Computed values

Ba2SrLu4O9 (R32) by r²SCAN -> lattice parameter a 5.973 Å, lattice constant c 24.87 Å, ρ_calc 7.822 g cm⁻³, mean nearest-neighbour distance 2.264 Å, minimum distance from Ba to its nearest neighbors 2.743 Å, distance from Ba to its farthest first-shell neighbor 2.779 Å
Al2SSeTe (P1) by r2SCAN50 -> strong optical absorption onset E_onset at 10 μm⁻¹ 6.025 eV, reflectance (589 nm) 13.29 %, real refractive index (589 nm) 2.148, optical extinction coefficient at a wavelength of 589 nm 0.000, real refractive index (193 nm) 3.103, optical extinction coefficient at a wavelength of 193 nm 0.384
Ca2Cd3Cu2 (C2/m), -1.6% biaxial strain in the (001) plane by GGA-PBEsol -> average volume per atom 20.7 Å3/atom
MnPd₆Au₂ (C2/m) by DFT-LDA -> net spin moment 0.53 μ_B/atom
Ti₆NiIn (Pm3̄), pressurized to 1.5 GPa by GGA-PBEsol -> average DOS within approximately ±0.2 eV of the Fermi level 1.206 states/eV per atom
La5As4P (R-3m) by SevenNet-l3i5 (machine-learned potential) -> bulk modulus 66 GPa
In3AlN2As2 (Pmm2), on the lattice of In3AlN2P2 by GGA-PBEsol -> average DOS within approximately ±0.2 eV of the Fermi level 0.152 states/eV per atom
Hf6WSi (Pm-3) by HSEsol -> average volume per atom 19.6 Å3/atom
ZnAl2O4 spinel (Fd-3m), -1% uniaxial strain along [110] by HSE -> calculated energy gap 5.95 eV
In₅Ga₃As₈ (Pmm2), 38% unlike-species pairs, Pmm2 ordering by SevenNet-l3i5 (machine-learned potential) (remark: without LO-TO splitting) -> highest-frequency Γ mode without LO–TO splitting 227 cm⁻¹
TiCo₂NiSi₅ (P3m1), -0.8% [112̄0] uniaxial strain by r²SCAN -> average DOS within approximately ±0.2 eV of the Fermi level 0.393 states/eV per atom, E(ε) − E(0) 0.518 meV per atom, σ (uniaxial, tension positive) -1.632 GPa
SrPbF₆ (R3̄), using the SrSnF₆ cell parameters by r²SCAN -> electron effective mass m* 1.04 m_0
NiAs-type ScTe (P6₃/mmc), -2.4% [112̄0] uniaxial strain by HSE -> average DOS within approximately ±0.2 eV of the Fermi level 0.510 states/eV per atom, average band velocity magnitude at EF 5.000 10⁵ m/s
hcp Mg, +3% (0001) biaxial strain, out-of-plane dimension fixed by PET-OMat-S (machine-learned potential) -> E(ε) − E(0) 9.048 meV per atom, mean in-plane stress σ∥ (positive = tensile) 1.986 GPa
RhSnTe (P2₁/c), +3% (010) biaxial strain, out-of-plane dimension fixed by GGA-PBEsol -> E(ε) − E(0) 27.10 meV per atom, mean in-plane stress σ∥ (positive = tensile) 6.216 GPa
Ga7P3As3Sb (Imm2) by PET-OMAD-S (machine-learned potential) (remark: without LO-TO splitting) -> highest-frequency Γ mode without LO–TO splitting 351 cm⁻¹